| compound | system | method | remark | ligand-uptake reaction energy [eV] |
|---|---|---|---|---|
| m-ZrO₂(1̄11) fluorinated to 18.0 F per nm² | reaction Zr* + F* + Hhfac(g) → Zr(hfac)* + HF(g) at a top Zr atom (originally bonded to 6 F; already out on the surface, 6.4 Å from its lattice site), in a rebuilt form of the surface, 1.33 nm² cell | RPBE//r2SCAN+rVV10 | not checked against measurements; the surface has many rebuilt forms, and lower ones may exist; the surface is metastable, as it has a lower form | 1.23 |